Simulation summary

We ran MACE-MPA-0+D3(BJ) (machine-learned potential) on the (010) face of Cd3O2S (space group Cc) (11.3 Å film) and found that its surface energy is 0.68 J m⁻².
We ran GW (G0W0@PBE) on SSr2Te (space group P4/mmm) and found that its calculated E_g is 2.99 eV.
We ran GGA-PBEsol on the (010) face of CoNiRu (space group Pmm2) (5.3 Å film) and found that its mean nearest-neighbour distance is 2.445 Å, its z_max − z_min of the slab's atomic positions is 3.570 Å and its minimum distance between any two atoms is 2.418 Å.
We ran r²SCAN on the (110) face of O2V (space group I4/m) (14.1 Å film) and found that its surface energy is 0.37 J m⁻².
When a neutral iron vacancy defect (Vac(Fe)) (site 2 of 2) in Fe3RhSb8 (space group P2/m) (24-atom cell) is calculated with PBEsol+DMFT, the maximum PM-phase persistent d-shell moment is 0.584 μ_B and the largest instantaneous d-electron local moment is 1.753 μ_B.
We ran GGA-PBEsol on calcium substituting for yttrium (Ca(Y)) in GeRh3Y2 (space group R-3m) (1 in 8) and found that its electronic density of states near the Fermi level (within about 0.4 eV) is 0.542 states/eV per atom.
When the (110) face of CoCs3H6 (space group Fm-3m) (12.4 Å film) is calculated with HSE, the calculated lowest direct bandgap is 2.762 eV.
When lead substituting for tin (Pb(Sn)) (next to 4 Ag, 1 Au, 2 Cu and 3 Sn) in Ag4AuCuSn4 (space group Pm) (25% Pb) is calculated with GGA-PBEsol, the ⟨d_NN⟩ (dopant site, 10-fold coordination) is 3.126 Å and the per-atom volume change ΔV/V_0 is 1.608 %.
When the (001) surface of V4W5 (space group C2/m) (13.0 Å film) is calculated with HSE, the electronic density of states near the Fermi level (within about 0.2 eV) is 0.549 states/eV per atom.
When FOPu (space group P4/nmm) is calculated with PBEsol+SOC, the total magnetic moment per atom is 1.56 μ_B/atom.
We ran GGA-PBEsol on hafnium substituting for titanium (Hf(Ti)) in CoSiTi (space group P-62m) (1 in 9) and found that its ΔE_sub is 0.10 eV.
When a neutral nickel vacancy defect (Vac(Ni)) (site 2 of 5) in CrCuNi14 (space group P4/mmm) (32-atom cell) is calculated with GGA-PBEsol, the electronic density of states near the Fermi level (within about 0.4 eV) is 1.481 states/eV per atom, the spin polarization P close to the Fermi level is -31.73 %, the total magnetization of the cell is 14.92 μ_B and the largest on-site spin moment is 1.032 μ_B.